First-principles data

Q: What does r2SCAN+D4 give for a 2D sheet of CaZnAsCl (R3̄m, no. 166) (1L)?
A: The ionization energy is 5.03 eV.

Task: estimate the TASK result for the (100) face of AlBAs₂ (P4̄m2, no. 115) (16.4 Å thick film).
Answer: ionization energy 4.82 eV

Q: What does r²SCAN give for the (010) face of SrYAuSe₃ (P2₁/m, no. 11) (8.2 Å thick film)?
A: The ionization energy is 5.87 eV.

Q: What does r²SCAN give for the (100) face of Al₅P₃As₂ (C2, no. 5) (17.6 Å thick film)?
A: The ionization energy is 5.31 eV.

Q: What does LDA give for the (100) face of Hg₅Se₃Te₂ (Imm2, no. 44) (8.9 Å thick film) (remark: doubtful: the cells may differ in a second way, such as a distortion that only some of them made, so their differences needn't come from the stated change)?
A: The ionization energy is 5.29 eV.

Task: estimate the r²SCAN result for the (11-20) surface of CsRbLa2O4 (P-6m2) (3.7 Å film).
Answer: ionization energy 3.10 eV

Q: What does vdW-DF2 give for the (010) face of In₂Ga₃N₃As₂ (Cm, no. 8) (7.2 Å thick film)?
A: The ionization energy is 5.41 eV.

Task: estimate the r²SCAN result for the (010) face of YScTe₃ (P2₁/m, no. 11) (4.2 Å thick film).
Answer: ionization energy 5.80 eV